Calculated properties

Q: What does LDA give for a substitutional Sb impurity at the Si site (site 2 of 4) in rhombohedral ordered Sn0.2Si0.8C (space group No. 160) (1 in every 12 substituted) (remark: doubtful)?
A: The total spin magnetic moment of the cell is 0.312 μB and the maximum site-projected spin moment is 0.080 μB.

Task: estimate the r2SCAN+rVV10 result for a neutral vacancy on the O sublattice (2-fold site) in orthorhombic Li2CrO4 (space group No. 63) (28 atoms per supercell).
Answer: total spin magnetic moment of the cell 2 μB and maximum site-projected spin moment 1.119 μB

Q: What does r2SCAN give for a neutral vacancy on the Au sublattice (site 2 of 2) in monoclinic Au2SnS3 (space group No. 9) (36 atoms per supercell)?
A: The total spin magnetic moment of the cell is 1 μB and the maximum site-projected spin moment is 0.226 μB.

Q: What does revPBE give for a substitutional N impurity at the O site (site 2 of 3) in monoclinic SnSi2O6 (space group No. 5) (1 in every 24 substituted)?
A: The total spin magnetic moment of the cell is 1 μB and the maximum site-projected spin moment is 0.651 μB.

Task: estimate the PBEsol result for a neutral Sc vacancy (site 2 of 2) in YSc4N5 (space group C2/m) (30-atom cell) (remark: doubtful: the moment doesn't fit the electron count, so bands are partly filled on this k-mesh).
Answer: total spin magnetic moment of the cell 1.397 μB and maximum site-projected spin moment 0.196 μB

Q: What does LDA give for neutral interstitial W in trigonal ordered W0.5Mo0.5Se2 (space group No. 164) (36 atoms per supercell) (remark: doubtful)?
A: The total spin magnetic moment of the cell is 0.000 μB.

Task: estimate the PBEsol result for a neutral As-on-Al antisite (site 1 of 2) in In2GaAl2As5 (space group Cm) (30-atom cell) (remark: doubtful).
Answer: total spin magnetic moment of the cell 0.101 μB and maximum site-projected spin moment 0.013 μB

Task: estimate the PBE result for neutral Na on the Hg site in tetragonal Na2HgO2 (space group No. 139) (25 atoms per supercell).
Answer: total spin magnetic moment of the cell 1 μB and maximum site-projected spin moment 0.310 μB

Q: What does PBE give for a substitutional Bi impurity at the Pt site in a sheet of PtTe2 (1 in every 12 substituted)?
A: The total spin magnetic moment of the cell is 0.969 μB and the maximum site-projected spin moment is 0.056 μB.

Q: What does PBE+D3 give for I substituting for Te (site 5 of 6) in a sheet of BiSb3Te6 (1 in 12) (remark: doubtful)?
A: The total spin magnetic moment of the cell is 0.165 μB and the maximum site-projected spin moment is 0.024 μB.

Task: estimate the r2SCAN result for a neutral vacancy on the Sr sublattice in rhombohedral LiSr3SbO6 (space group No. 167) (44 atoms per supercell).
Answer: total spin magnetic moment of the cell 2 μB and maximum site-projected spin moment 0.144 μB

Q: What does PBEsol give for a substitutional Si impurity at the B site in calcite-type AlBO3 (1 in every 8 substituted)?
A: The total spin magnetic moment of the cell is 1 μB and the maximum site-projected spin moment is 0.119 μB.

Q: What does PBE give for a substitutional Hg impurity at the In site in trigonal In3ScAl2N6 (space group No. 157) (1 in every 9 substituted)?
A: The total spin magnetic moment of the cell is 0.999 μB and the maximum site-projected spin moment is 0.177 μB.

Q: What does PBEsol give for a substitutional P impurity at the S site (next to 3 Sn) in rhombohedral ZrSn3S8 (space group No. 166) (1 in every 16 substituted)?
A: The total spin magnetic moment of the cell is 1 μB and the maximum site-projected spin moment is 0.160 μB.

Q: What does PBEsol give for a neutral vacancy on the Ga sublattice (site 1 of 5) in monoclinic ordered GaP0.6As0.4 (space group No. 8) (30 atoms per supercell) (remark: doubtful: the moment doesn't fit the electron count, so bands are partly filled on this k-mesh)?
A: The total spin magnetic moment of the cell is 0.556 μB and the maximum site-projected spin moment is 0.073 μB.

Task: estimate the r2SCAN result for a substitutional Se impurity at the Cl site in monoclinic H4MnO2Cl2 (space group No. 12) (1 in every 8 substituted) (remark: not the ground state).
Answer: total spin magnetic moment of the cell 19 μB and maximum site-projected spin moment 4.549 μB

Task: estimate the r2SCAN result for a substitutional S impurity at the I site in hexagonal BiTeI (space group No. 186) (1 in every 8 substituted) (remark: doubtful: the moment doesn't fit the electron count, so bands are partly filled on this k-mesh).
Answer: total spin magnetic moment of the cell 0.889 μB and maximum site-projected spin moment 0.229 μB

Task: estimate the LDA result for a neutral vacancy on the Cr sublattice in trigonal MoCrS2Se2 (space group No. 156) (24 atoms per supercell) (remark: doubtful).
Answer: total spin magnetic moment of the cell 1.932 μB

Task: estimate the PBE result for a substitutional Ga impurity at the Ge site (next to 2 S and 2 Se) in monoclinic ordered GeS0.5Se1.5 (space group No. 5) (1 in every 12 substituted) (remark: doubtful: the moment doesn't fit the electron count, so bands are partly filled on this k-mesh).
Answer: total spin magnetic moment of the cell 0.751 μB and maximum site-projected spin moment 0.141 μB

Task: estimate the PBEsol result for Au substituting for Ru in RuAl2 (space group I4/mmm) (1 in 9) (remark: doubtful: the moment doesn't fit the electron count, so bands are partly filled on this k-mesh).
Answer: total spin magnetic moment of the cell 0.561 μB and maximum site-projected spin moment 0.093 μB

Q: What does r2SCAN give for a substitutional P impurity at the O site (site 1 of 2) in trigonal NaO (space group No. 157) (1 in every 18 substituted)?
A: The total spin magnetic moment of the cell is 1 μB and the maximum site-projected spin moment is 0.280 μB.

Task: estimate the PBEsol result for a neutral vacancy on the Sn sublattice in orthorhombic ordered Sn0.5Ge0.5O2 (space group No. 31) (24 atoms per supercell).
Answer: total spin magnetic moment of the cell 4 μB and maximum site-projected spin moment 0.407 μB

Task: estimate the LDA result for a neutral vacancy on the Sn sublattice in monoclinic SnGe2N4 (space group No. 11) (28 atoms per supercell).
Answer: total spin magnetic moment of the cell 4 μB and maximum site-projected spin moment 0.593 μB

Task: estimate the HSE06 result for a neutral vacancy on the As sublattice in orthorhombic InAs (space group No. 44) (biaxial ε_∥ = +2.25% on (110), 32 atoms/cell) (remark: doubtful).
Answer: total spin magnetic moment of the cell 1 μB

Task: estimate the PBE result for neutral interstitial Ga in trigonal GaAl2Sb2As (space group No. 156) (24 atoms per supercell) (remark: doubtful).
Answer: total spin magnetic moment of the cell 0.194 μB and maximum site-projected spin moment 0.015 μB

Task: estimate the PW91 result for neutral interstitial As in orthorhombic Ga3AlPAs3 (space group No. 38) (32 atoms per supercell) (remark: doubtful).
Answer: total spin magnetic moment of the cell 0.329 μB and maximum site-projected spin moment 0.045 μB

Task: estimate the PBE+D3 result for Zn substituting for Li in Li2O (space group Fm-3m) (1 in 16) (remark: doubtful).
Answer: total spin magnetic moment of the cell 0.000 μB and maximum site-projected spin moment 0.000 μB

Task: estimate the r2SCAN result for Sn substituting for Sb in CsHgSb (space group P63/mmc) (25% Sn) (remark: doubtful: the moment doesn't fit the electron count, so bands are partly filled on this k-mesh).
Answer: total spin magnetic moment of the cell 0.554 μB and maximum site-projected spin moment 0.180 μB

Task: estimate the LDA result for a substitutional Cl impurity at the O site (4-fold site) in monoclinic LiBO2 (1 in every 16 substituted).
Answer: total spin magnetic moment of the cell 1 μB and maximum site-projected spin moment 0.109 μB

Q: What does PBEsol give for a substitutional Ge impurity at the N site (site 4 of 4) in α-Si3N4 (space group No. 159) (1 in every 16 substituted)?
A: The total spin magnetic moment of the cell is 1 μB and the maximum site-projected spin moment is 0.320 μB.

Q: What does r2SCAN give for a neutral vacancy on the vanadium sublattice in monoclinic MgV2O6 (space group No. 12) (27 atoms per supercell)?
A: The total spin magnetic moment of the cell is 0.998 μB and the maximum site-projected spin moment is 0.827 μB.

Task: estimate the PW91 result for a substitutional Pb impurity at the In site in tetragonal InGa3Al2N6 (space group No. 115) (1 in every 4 substituted) (remark: doubtful).
Answer: total spin magnetic moment of the cell 0.103 μB and maximum site-projected spin moment 0.011 μB